DFT results

With rev-vdW-DF2, we obtain for Ta(NH)I<sub>4</sub> on N-terminated ε-TaN(10-11) a minimum bond length from adsorbed-species tantalum to surface nitrogen of 2.02 Å, a shortest bond from adsorbate Ta to surface Ta of 2.89 Å, a minimum bond length from adsorbed-species iodine to surface tantalum of 2.82 Å, a minimum bond length from adsorbed-species nitrogen to surface tantalum of 2.19 Å, a longest Ta–I bond in the adsorbed species of 3.08 Å and a r(Ta–N) within the adsorbate of 2.02 Å.